Ga2AlP2Sb in Cm
functional: GW (G0W0 from HSE06)
computed smallest direct gap: 1.733 eV

TiMo in Amm2, no. 38
functional: PBEsol
phonon-limited resistivity at 300 K: 34.1 μΩ cm

Zn5Ag3Al4 in Cm, no. 8
functional: LDA
density of states within about 0.4 eV of the Fermi level: 0.256 states/eV per atom

ScInN2 in P-4m2
functional: PBEsol
elastic constant C13: 122.9 GPa
elastic constant C33: 165.9 GPa
elastic constant C44: 60.87 GPa
Poisson's ratio (Hill average): 0.359
longitudinal speed of sound in a polycrystal: 6.155 km/s
transverse speed of sound in a polycrystal: 2.887 km/s

AgGa3As2Te2 in P-4m2, no. 115
functional: LDA
lowest optical phonon at the zone centre (negative if imaginary): 28.75 cm⁻¹

Pb2LaNbO6 in I4/m, no. 87
functional: PBEsol
lowest optical phonon at the zone centre (negative if imaginary): -136.4 cm⁻¹

Zr3HfN2 in Amm2
functional: HSE06
computed band gap: 0.00 eV

Ta4Mo in R-3m, +1.5% uniaxial strain along [11-20]
functional: r2SCAN
lowest optical phonon at the zone centre (negative if imaginary): 121.6 cm⁻¹

CdZnSe2 in P-4m2, no. 115, -1% biaxial strain in the (001) plane
functional: r2SCAN
strain normal to the (001) plane: 1.279 %

HgMoO4 in C2/c, no. 15
functional: PBEsol
remark: without LO-TO splitting
top optical phonon: 911 cm-1

isoferroplatinum (FePt3), -0.8% biaxial strain in the (001) plane
functional: r2SCAN
remark: not the ground state
density: 18.20 g/cm³
mean distance to the nearest neighbour: 2.728 Å
shortest distance from Pt to its first shell of neighbours: 2.728 Å
longest distance from Pt to its first shell of neighbours: 2.753 Å
strain normal to the (001) plane: 1.019 %
experiment: unstrained FePt3 (isoferroplatinum, Pm-3m): density 18.41 g/cm³ (calculated from X-ray cell)

SrLaAu2P2 in P-3m1, -2.4% uniaxial strain along [11-20]
functional: PET-OMAD-S (machine-learned potential)
remark: without LO-TO splitting
top optical phonon: 274 cm-1